Computed values

When L12 triiron aluminide is calculated with MACE-MPA-0 (machine-learned potential), the bulk elastic modulus is 166 GPa. Measurements on Fe3Al (Fm-3m) find a bulk modulus of 136 GPa (298 K, isothermal). When cubic Ag3LaO4 (Pm-3n) is calculated with r2SCAN, the volumetric mass density is 7.644 g/cm^3, the mean nearest-neighbour distance is 2.223 Å, the cell length a is 6.116 Å and the mean Ag-site bond distance (CN = 4) is 2.162 Å. When tetragonal AlSc4AgSe8 (P-42m) is calculated with OFR2, the hole effective mass (harmonic mean over directions) is 1.280 m0. When orthorhombic carbon disulphide (CS2) (Cmce) is calculated with r2SCAN+D3(BJ), the theoretical E_g (direct) is 3.247 eV. When tetragonal Cu4MnY2As3 (P-4m2) is calculated with HSE06 (remark: doubtful: it includes the strain energy of another functional's geometry), the enthalpy of formation is -0.63 eV/atom. We ran PBEsol on MnB2 (Pmmn) and found that its magnetic moment per atom is 0.07 μB per atom. In the lab, MnB2 (AlB2 type, P6/mmm) shows a saturation moment per atom of 0.0633 μB. We ran rev-vdW-DF2 on trigonal IrSeF (P3m1) (constrained to the IrSF lattice) and found that its theoretical E_g (direct) is 1.620 eV. We ran vdW-DF on orthorhombic NbW5Ta6 (Immm) and found that its DOS near E_F (about ±0.4 eV) is 0.868 states/eV per atom. When orthorhombic Pd3PtNb2 (Pmm2) (+1.5% biaxial strain parallel to (100)) is calculated with r2SCAN, the theoretical band gap is 0.00 eV. When Mn4CuAl5 (P4/mmm) is calculated with PET-OMat-S (machine-learned potential), the lowest zone-centre optic mode frequency (negative when imaginary) is 83.77 cm-1. We ran PBEsol on monoclinic ReMnB8 (P2/m) and found that its enthalpy of formation is -0.21 eV/atom. When monoclinic Ni6Rh3V2Ta (C2/m) (+3% biaxial strain parallel to (100)) is calculated with LDA, the DOS near E_F (about ±0.4 eV) is 0.992 states/eV per atom. When Cu3Au-type Cu3Pt (uniaxial [110] strain of +1.5%) is calculated with PBEsol, the mean atomic volume is 12.5 Å³/atom. When monoclinic InCrTe4 (P2/m) (uniaxial [010] strain of -3%) is calculated with r2SCAN, the DOS near E_F (about ±0.4 eV) is 0.413 states/eV per atom and the maximum site-projected spin moment is 2.718 μ_B. When tetragonal Al5Mn2Sc (I4/mmm) (+0.8% biaxial strain parallel to (001)) is calculated with PBEsol+DMFT, the largest local d moment surviving at long times in the paramagnet is 2.674 μ_B and the largest equal-time local magnetic moment of any d shell is 3.048 μ_B. When tetragonal In2CaTe4 (I422) (biaxially strained by -4.5% in the (001) plane, cell otherwise fixed) is calculated with PBEsol, the theoretical band gap is 0.40 eV. We ran r2SCAN on tetragonal Pd5YInAsP (P4mm) and found that its volumetric mass density is 9.256 g/cm^3, its mean nearest-neighbour distance is 2.578 Å, its cell length a is 4.154 Å, its c-axis lattice parameter is 8.752 Å and its mean In-site bond distance (CN = 12) is 2.889 Å. We ran HSE06 on hexagonal Co7Mo (P-6m2) and found that its magnetic moment per atom is 1.47 μB per atom. We ran PET-OMat-S (machine-learned potential) on hexagonal ZnCuAgY3Al3 (P-6) and found that its enthalpy of formation is -0.46 eV/atom. When tetragonal Nb4Ba2LiNaO12 (I4/mmm) (at 6 GPa) is calculated with r2SCAN, the cell length a is 7.935 Å, the c-axis lattice parameter is 7.947 Å, the volumetric mass density is 5.763 g/cm^3, the mean nearest-neighbour distance is 2.124 Å, the minimum distance from Li to its nearest neighbors is 2.494 Å and the largest Li–ligand distance in the first coordination shell is 2.945 Å. We ran rMS-RPBEl on rhombohedral ZnCu2AgSc4 (R-3m) (remark: doubtful: it includes the strain energy of another functional's geometry) and found that its enthalpy of formation is -0.32 eV/atom. We ran HISS+SOC on tetragonal TiZr4LiGe4 (P4/m) and found that its DOS near E_F (about ±0.2 eV) is 0.266 states/eV per atom. When monoclinic Ga4AuAg2 (C2/m) is calculated with HSE06, the DOS near E_F (about ±0.2 eV) is 0.261 states/eV per atom. We ran EAM (force field) on orthorhombic NiCo3Fe4 (Pmmm) and found that its lowest zone-centre optic mode frequency (negative when imaginary) is 53.60 cm-1.